Simulation summary

Within rev-vdW-DF2, AlB3N4 [Pmm2] is found to have a lattice parameter a of 2.629 angstrom, a cell parameter along the b axis of 6.252 angstrom, a lattice constant c of 9.384 angstrom, a ρ of 2.486 g/cm³ and an average nearest-neighbor distance of 1.481 angstrom.
Y2Sc3N5 [R-3m] (-4.5% biaxial strain in the (0001) plane) was studied in PBE, where its lattice parameter a equals 3.160 angstrom, its lattice constant c equals 41.33 angstrom, its ρ equals 5.333 g/cm³, its average nearest-neighbor distance equals 2.277 angstrom, its distance from nitrogen to the closest atom in its first coordination shell equals 2.245 angstrom and its d_max from N to its first coordination shell equals 2.350 angstrom.